First-principles data

Compound	Space group	Case	Functional	Result
orthorhombic Sc5Ge4	Pnma, #62	neutral vacant germanium site, under germanium-rich conditions, 8d position at fractional coordinates 0.22, 0.04, 0.03	r2SCAN	defect formation energy 2.3 eV
orthorhombic BeSiAsP	I2_12_12_1, #24	vacant arsenic site, under the most favorable growth conditions for the defect	r2SCAN with HSE06 band edges	formation energy with Fermi level at valence band top (charge +1) 1.74 eV; formation energy with Fermi level at valence band top (charge 0) 2.59 eV; formation energy with Fermi level at valence band top (charge -1) 4.00 eV
sinoite (Si2N2O)	-	phosphorus on the silicon site complexed with phosphorus on the silicon site	r2SCAN	transition level above valence band (+2/0) 2.60 eV; transition level above valence band (0/-2) 4.77 eV
monoclinic Sr4Bi2O9	P2_1/c, #14	nitrogen on the oxygen site, 4e site (0.23, 0.54, 0.47), in equilibrium with the decomposition products of the host	r2SCAN with HSE06 band edges	formation energy with Fermi level in mid gap 2.50 eV